First-principles data

At the HSE06 level, Al2CO in #166 (remark: doubtful: it includes the strain energy of another functional's geometry) shows a ΔE_f of -1.37 eV atom⁻¹.
According to r2SCAN+rVV10, HgIn2Se2Te2 in C2 has a ΔE_f of -0.47 eV atom⁻¹.